First-principles data

A copper-on-cobalt substitution in A15 CoV₃ (1 in every 8 substituted) was studied in DFT-HSE06, where its DOS within ~0.4 eV of EF equals 0.646 states/eV per atom.

Within DFT-PBEsol, a vanadium-on-indium substitution in Cu3Au-type InPt₃ (1 in every 8 substituted) is found to have a DOS within ~0.4 eV of EF of 0.625 states/eV per atom.

Within r2SCAN+rVV10, Zn substituting for Cu in TlCuS (P4/nmm) (1 in 8) is found to have an a of 3.828 Å, a lattice parameter c of 8.334 Å, an average distance from the dopant site to its 4 nearest neighbors of 2.360 Å and a per-atom volume change ΔV/V0 of -0.527 %.

The (001) surface of LiCdBO3 (P-1) (5.5 Å film) was studied in DFT-HSE06, where its E_surf equals 0.29 J/m^2.

La2ScRh4Ge3 (C222) was studied in optB88-vdW, where its DOS within ~0.4 eV of EF equals 0.628 states/eV per atom.

Within DFT (LDA), the (112̄0) facet of Zn₂KRbP₂ (P3̄m1, #164) (10.1 Å slab) is found to have an electron affinity χ of 2.50 eV.

A neutral vacant nickel site in NiPtBa₂ (R3m, #160) (28-atom simulation cell) was studied in r2SCAN+rVV10, where its DOS within ~0.4 eV of EF equals 0.734 states/eV per atom, its spin polarization ratio near the Fermi energy equals 0.08 %, its total magnetization of the cell equals 0.831 μ_B and its largest on-site spin moment equals 0.203 μ_B.

The (101) surface of Co3Si (I4/mcm) (6.0 Å film) was studied in PBEsol+DMFT, where its max. long-lived d moment (PM state) equals 0.621 μ_B, its instantaneous d-shell moment (maximum over sites) equals 1.540 μ_B and its mass enhancement factor equals 1.931.